DFT results

a-InGaZnO4, In atom (neighbours O at 2.07, 2.16, 2.18, 2.19, 2.33 and 2.36 Å; nearest metal Ga at 3.15 Å; 3.94 Å from the defect) at an O vacancy with one H 2.5 Å away (charge 0; as H on metal; the missing O was bonded to 2 In and 2 Zn; the metals nearest to the vacant site are In at 2.3 Å, Zn at 2.4 Å, Zn at 2.4 Å, In at 2.8 Å and Zn at 2.9 Å) | LAK on r2SCAN geometries (remark: a learned potential made the glass; it may ionize in a larger cell; this form is never the stable one in HSE06) | net s spin on the atom (in its PAW sphere): 0.007 electrons | net p spin on the atom (in its PAW sphere): 0.000 electrons | net d spin on the atom (in its PAW sphere): 0.000 electrons